First-principles data

Task: estimate the r²SCAN result for the Cu_Ag–In_Ag defect pair in Ag in Fm-3m (108-site supercell, pair separation 5.02 Å, lattice-site separation 5.03 Å, 2 common host neighbors) (remark: this method missed its lab check on indium's pairs in Cu and Ag).
Answer: E_b (positive if bound) 0.001 eV

Task: estimate the HSE06 (partly with r2SCAN force constants) + T-matrix and Boltzmann transport result for a substitutional magnesium impurity (Mg_C) in diamond (C) (within the relaxation time approximation at 300 K, 1 × 10^20 defects per cm^3, each with charge +1 and 3 unpaired electrons, no scattering by free carriers) (remark: the same calculation in r2SCAN missed its lab check on dopants that give free carriers; leaves out scattering by the defect's spin or reorientation; from a small supercell, whose images affect the defect strongly).
Answer: frequency at which the cumulative κ_L reaches 50% of its total 8.5 THz and MFP below which phonons contribute 50% of the lattice thermal conductivity 370 nm

Task: estimate the LAK on r2SCAN geometries result for an O atom (bonded to 2 In and 2 Zn; 3.14 Å from the defect) at interstitial H (charge -1; as a hydroxyl; nearest metals Zn at 2.5 Å, In at 2.7 Å, Ga at 2.7 Å, Ga at 2.9 Å and Ga at 3.0 Å) in amorphous In-Ga-Zn-O (In:Ga:Zn = 2:1:2) (remark: such values missed their lab check; a learned potential made the glass; it may ionize in a larger cell; metals trap two of the electrons, and in HSE06 such forms are almost never as stable as charge +1; includes a lasting rearrangement of the glass).
Answer: ¹⁷O quadrupolar coupling constant C_Q 2.31 MHz

Q: What does r2SCAN+rVV10 give for a platinum adatom on copper (111) (remark: this method missed its lab check on metal adatoms)?
A: The ΔE_ads from the free atom (negative = exothermic) is -4.732 eV.